DFT results

Cd4MgO5 [I4/m] by HSE06 => unit-cell edge length a 7.315 Å, c lattice constant 4.619 Å, crystallographic density Dx 7.443 g/cc, average distance from each atom to its closest neighbor 2.224 Å, minimum distance between any two atoms 2.154 Å